r2SCAN+rVV10 with HSE06 band edges run on rhombohedral LiPb(10-11) on β-Lu2Si2O7(110) (remark: this method failed a lab check: a barrier's change between two metals on one substrate) finished: electron barrier height = 1.28 eV, hole barrier height = 5.44 eV
r2SCAN+rVV10 with HSE06 band edges run on hexagonal LaCu2(10-10) on orthorhombic zinc orthostannate (010) [spinel (110)] (remark: this method failed a lab check: a barrier's change between two metals on one substrate) finished: electron barrier height = -0.18 eV, hole barrier height = 3.00 eV
r2SCAN+rVV10 with HSE06 band edges run on platinum diselenide monolayer in contact with tungsten(100) (remark: the sheet didn't stay whole; this method failed a lab check: a barrier's change between two contacts, against spectra) finished: electron barrier height = 1.848 eV, hole barrier height = -0.106 eV
r2SCAN with HSE06 band edges run on lanthanum dicarbide in contact with zinc oxide (10-10) (remark: this method failed its lab check) finished: electron barrier height = -0.13 eV, hole barrier height = 2.63 eV
r2SCAN+rVV10 with HSE06 band edges run on tetragonal TiAlN2(001) [rock salt (100)] on orthorhombic SrCaSi(001) (remark: this method failed a lab check: a barrier's change between two metals on one substrate) finished: electron barrier height = 0.16 eV, hole barrier height = 0.68 eV
r2SCAN+rVV10 with HSE06 band edges run on Fm-3m Al(110) on Pbam PbZrO3(001) (remark: this method failed a lab check: a barrier's change between two metals on one substrate) finished: electron barrier height = 0.17 eV, hole barrier height = 3.37 eV
r2SCAN with HSE06 band edges run on CuZn in contact with germanium(110) (remark: this method failed its lab check) finished: electron barrier height = 0.59 eV, hole barrier height = 0.06 eV
r2SCAN with HSE06 band edges run on vanadium nitride in contact with silicon(001) (remark: this method failed its lab check) finished: electron barrier height = 0.72 eV, hole barrier height = 0.40 eV
r2SCAN+rVV10 with HSE06 band edges run on Fm-3m NbN(100) on R3m MoS2(0001) (remark: this method failed a lab check: a barrier's change between two metals on one substrate) finished: electron barrier height = 0.34 eV, hole barrier height = 1.07 eV
r2SCAN+rVV10 with HSE06 band edges run on marcasite-type nickel diantimonide (010) on triclinic HZO(001) [baddeleyite (001)] (remark: this method failed a lab check: a barrier's change between two metals on one substrate) finished: electron barrier height = 1.52 eV, hole barrier height = 3.85 eV
r2SCAN+rVV10 with HSE06 band edges run on orthorhombic copper monotelluride (001) on monoclinic NdCuS2(011) (remark: this method failed a lab check: a barrier's change between two metals on one substrate; 4f levels left out) finished: electron barrier height = 1.43 eV, hole barrier height = 0.64 eV
r2SCAN with HSE06 band edges run on Ti3Cu4 in contact with c-BN(110) (remark: this method failed its lab check) finished: electron barrier height = 3.16 eV, hole barrier height = 2.62 eV
r2SCAN+rVV10 with HSE06 band edges run on ruthenium aluminide (110)–lanthanum aluminate (10−14) interface finished: electron barrier height = 1.66 eV
r2SCAN with HSE06 band edges run on WB on SiGe(001) (remark: this method failed its lab check) finished: electron barrier height = 0.77 eV, hole barrier height = 0.27 eV
r2SCAN with HSE06 band edges run on FeNi3 on Ge(001) (remark: this method failed its lab check) finished: electron barrier height = 0.54 eV, hole barrier height = 0.11 eV
r2SCAN+rVV10 with HSE06 band edges run on lithium(110)–ZrO2-ended barium zirconate (001) interface finished: electron barrier height = -0.04 eV
r2SCAN+rVV10 with HSE06 band edges run on hexagonal nickel antimonide (0001) on monoclinic manganese phosphorus trisulfide (001) (remark: this method failed a lab check: a barrier's change between two metals on one substrate) finished: electron barrier height = 0.90 eV, hole barrier height = 2.09 eV
r2SCAN+rVV10 with HSE06 band edges run on gallium telluride monolayer in contact with copper(111) (remark: this method failed a lab check: a barrier's change between two contacts, against spectra) finished: electron barrier height = 0.506 eV, hole barrier height = 1.616 eV
r2SCAN+rVV10 with HSE06 band edges run on germanium selenide monolayer in contact with molybdenum(111) (remark: the sheet didn't stay whole; this method failed a lab check: a barrier's change between two contacts, against spectra) finished: electron barrier height = 1.153 eV, hole barrier height = 0.717 eV
r2SCAN meta-GGA run on junction between (110)-oriented WSi2 and (111)-oriented Si (remark: an idealized interface; this method failed its lab check) finished: Schottky barrier height for electrons = 0.31 eV, barrier height for hole injection from the contact = 0.47 eV
r2SCAN+rVV10 with HSE06 band edges run on orthorhombic CaTi2O4(001) on cubic gallium nitride (100) (remark: this method failed a lab check: a barrier's change between two metals on one substrate) finished: electron barrier height = 0.63 eV, hole barrier height = 2.37 eV
r2SCAN+rVV10 with HSE06 band edges run on cubic ruthenium aluminide (110) on cubic YAG(110) (remark: this method failed a lab check: a barrier's change between two metals on one substrate) finished: electron barrier height = 2.24 eV, hole barrier height = 4.00 eV
r2SCAN+rVV10 with HSE06 band edges run on AlB2-type yttrium disilicide (11-20) on hexagonal BaAgSb(10-10) (remark: this method failed a lab check: a barrier's change between two metals on one substrate) finished: electron barrier height = 0.58 eV, hole barrier height = -0.23 eV
r2SCAN with hybrid band edges run on amorphous Ta0.9La0.1O1.46N0.63 on GaN (remark: a learned potential made the glass; this method failed a lab check: barrier for electrons) finished: E_c(Ta0.9La0.1O1.46N0.63) - E_c(GaN) = 0.659 eV
r2SCAN with HSE06 band edges run on niobium dihydride in contact with 6H-SiC(000-1) (remark: this method failed its lab check) finished: electron barrier height = 1.20 eV, hole barrier height = 1.71 eV
r2SCAN+rVV10 with HSE06 band edges run on I41md NbP(101) on P-3m1 La2O2Se(01-11) (remark: this method failed a lab check: a barrier's change between two metals on one substrate) finished: electron barrier height = 1.19 eV, hole barrier height = 2.07 eV
r2SCAN+rVV10 with HSE06 band edges run on monolayer MoSSe (S side down) on W(111) (remark: the sheet didn't stay whole; this method failed a lab check: a barrier's change between two contacts, against spectra) finished: electron barrier height = 0.671 eV, hole barrier height = 1.276 eV
r2SCAN with HSE06 band edges run on YRh in contact with c-BN(110) (remark: this method failed its lab check) finished: electron barrier height = 2.70 eV, hole barrier height = 3.08 eV
r2SCAN+rVV10 with HSE06 band edges run on trigonal discandium carbide (0001) on rhombohedral NaErS2(10-14) (remark: this method failed a lab check: a barrier's change between two metals on one substrate; 4f levels left out) finished: electron barrier height = 0.21 eV, hole barrier height = 2.93 eV
r2SCAN with HSE06 band edges run on YIr in contact with aluminum nitride (0001) (remark: this method failed its lab check) finished: electron barrier height = 2.53 eV, hole barrier height = 3.07 eV
r2SCAN with HSE06 band edges run on lutetium in contact with zinc telluride (001) (remark: this method failed a lab check: a barrier's change between two contacts on one III–V crystal; this method failed a lab check: a barrier's change between two nitrides or other such compounds on Si or Ge) finished: electron barrier height = 0.68 eV, hole barrier height = 1.28 eV
r2SCAN with HSE06 band edges run on gallium in contact with zinc telluride (001) (remark: this method failed a lab check: a barrier's change between two contacts on one III–V crystal; this method failed a lab check: a barrier's change between two nitrides or other such compounds on Si or Ge) finished: electron barrier height = 1.00 eV, hole barrier height = 0.96 eV